{"compound": "COOH* dissociation to COH* + O* at the (211) surface of rhodium", "method": "harmonic transition-state theory on r2SCAN+rVV10//rev-vdW-DF2", "remark": "the same calculation in rev-vdW-DF2 missed its lab check on barriers; the slab's lower magnetic state isn't used", "200 °C forward rate constant, log10(k/s⁻¹)": -0.9, "300 °C forward rate constant, log10(k/s⁻¹)": 1.5, "400 °C forward rate constant, log10(k/s⁻¹)": 3.1, "log₁₀(k_−1/s⁻¹), reverse step, per site with θ = 1 for each reacting adsorbate, T = 300 °C": 0.8}
{"compound": "wurtzite AlN", "system": "(0001) film at -3% biaxial strain, uniform polarization reversal through the layered hexagonal structure", "method": "LDA", "remark": "not checked against measurements", "transition-state energy for polarization switching, relative to the initial polar state [meV per formula unit]": 685.1}